[Hf(SO4)(H2O)7]2+ in water, square antiprismatic, singlet, ligand bound by 1 sulfuryl O; ligand, in any protonation state: sulfate
functional: B3LYP-D4/C-PCM with 12 explicit outer waters
mean bond length from Hf to the ligand's sulfuryl O: 2.131 Å
mean bond length from Hf to water: 2.235 Å
number of hydrogen bonds donated to the outer waters: 11
number of hydrogen bonds accepted from the outer waters: 3